First-principles data

Co$_{2}$TiZrSi$_{2}$ (space group No. 74) by SCAN (remark: doubtful: it includes the strain energy of another functional's geometry) => mixing energy relative to ZrCoSi and TiCoSi in the P4/nmm structure 23.91 meV atom⁻¹